Calculated properties

- ZnBa<sub>2</sub>SbP in #11: r2SCAN with spin–orbit coupling (remark: The undoped crystal's own electrons and holes change the coefficient by 10 μV/K or more up to 10¹⁸ per cm³ at 600 K and up to 10¹⁹ at 900 K, and the second set's often at heavier doping and lower temperature too. Those values hang on the gap, and on giving electrons and holes the same relaxation time. r2SCAN usually makes a gap too narrow. HSE06 gives these bands a gap of 0.92 eV) undoped carriers of each sign (300 K) 9.6e+13 per cm³
- La4TiO4Se4 in C2/m: HSE06 with spin–orbit coupling undoped carriers of each sign (600 K) 3.4e+14 per cm³